Calculated properties

PBEsol+SOC predicts that La2SnO (P4/nmm) has a density of states N(E) averaged over approximately E$_F$ ± 0.2 eV of 0.268 states/eV per atom.

When Al (Fm-3m) is measured, the Young's modulus is 70 GPa (thin rod). When Al (face-centered cubic, Fm-3m) is measured, the Poisson's ratio is 0.34. When Al (fcc, Fm-3m) is measured, the shear modulus is 26.5 GPa (polycrystal). WC gives hexagonal close-packed aluminum a density of states N(E) averaged over approximately E$_F$ ± 0.2 eV of 0.412 states/eV per atom, an average v$_F$ of 15.17 10⁵ m/s, a G$_{VRH}$ of 20.92 GPa, a VRH Young's modulus of 57.52 GPa, a ΔE relative to Pm-3n of -47.34 meV atom⁻¹ and an isotropic Poisson ratio (VRH) of 0.375.

In the lab, Fe3Al (Fm-3m) shows an ordered moment of 2.14 μB (for Fe, Fe I site). HSE06 hybrid DFT predicts that L12 Fe3Al (Pm-3m) has a density of states N(E) averaged over approximately E$_F$ ± 0.2 eV of 0.368 states/eV per atom, a spin polarization ratio near the Fermi energy of -16.61 % and a maximum spin magnetic moment on a single atom of 2.789 Bohr magnetons.

rev-vdW-DF2 predicts that PtSnHfTe$_6$ (P3m1, #156) has a density of states N(E) averaged over approximately E$_F$ ± 0.2 eV of 0.427 states/eV per atom.

HSE06 hybrid DFT predicts that Mo$_3$W$_2$Nb$_4$ (P-3m1, #164) has a density of states N(E) averaged over approximately E$_F$ ± 0.2 eV of 0.418 states/eV per atom.

HISS+SOC predicts that ScVSb (I4/mmm) has a density of states N(E) averaged over approximately E$_F$ ± 0.2 eV of 0.471 states/eV per atom.

DFT-LDA predicts that SnIn$_4$C$_2$Se (P-6m2, #187) has a density of states N(E) averaged over approximately E$_F$ ± 0.2 eV of 0.277 states/eV per atom.

r2SCAN+D4 predicts that Zn$_3$Au$_5$ (P4/mmm, #123) has a density of states N(E) averaged over approximately E$_F$ ± 0.2 eV of 0.226 states/eV per atom.